Simulation summary

Compound; Symmetry; Theory; Lowest optical phonon at the zone centre (negative if imaginary) [cm⁻¹]
monoclinic Pb₄O₂SBr₂; C2/m; SevenNet-0 (machine-learned potential); 39.14
rhombohedral Mg₂SeTe; R3̄m; PBEsol+D4; 83.82